Calculated properties

crystal; system; theory; remark; ²⁹Si A-tensor principal component of least magnitude [MHz]; ²⁹Si hyperfine parameter A2 (principal values ordered by magnitude) [MHz]; ²⁹Si principal hyperfine coupling constant of largest magnitude [MHz]
Si-I; substitutional Mn, charge -2, spin 5/2, about Td symmetry, nucleus: Si with 4 Si at 2.34 to 2.36 Å, 5.96 Å from the atom with the most spin, mean of 12 alike; DFT-HSE06; the isotropic part lacks core polarization; -2.08; -2.12; -2.90